Simulation summary

According to RPBE, interfacial diffusion of N at the Cu(111)/TaN(0001) coincidence interface with Ta-terminated WC-type TaN (matched at 4:3 surface cells, rotated by 30°, TaN strained by -0.6% and -0.6%) (remark: the same calculation in r2SCAN missed its lab check; an idealized interface) has an energy of the substitutional N above the most stable state of N there of 0.37 eV and an energy of the interstitial N above the most stable state of N there of 0.00 eV.
According to RPBE, N diffusion along the Σ11 (332)[1-10] symmetric tilt grain boundary in bcc Ta (remark: the same calculation in r2SCAN missed its lab check) has an energy of the substitutional N above the most stable state of N there of 2.03 eV and an energy of the interstitial N above the most stable state of N there of 0.00 eV.
According to DFT-PBEsol, N impurity diffusion in bulk bcc-W (remark: the same calculation in r2SCAN missed its lab check) has an energy of the substitutional N above the most stable state of N there of 0.80 eV and an energy of the interstitial N above the most stable state of N there of 0.00 eV.
According to DFT-PBEsol, interfacial diffusion of N at the Mo(110)/TaN(0001) coincidence interface with Ta-terminated WC-type TaN (matched at 15:14 surface cells, rotated by 0.4°, TaN strained by 1.4% and -0.7%) (remark: the same calculation in r2SCAN missed its lab check; an idealized interface) has an energy of the substitutional N above the most stable state of N there of 2.53 eV and an energy of the interstitial N above the most stable state of N there of 0.00 eV.